Y2ZnSe4 [Fd-3m], Se on Zn's site | r²SCAN+rVV10 with HSE06 band edges (remark: further charges may be stable) | unpaired electron number in the q = +2 state: 0.00 | unpaired electron number in the q = +1 state: 1 | unpaired electron number in the q = 0 state: 0.00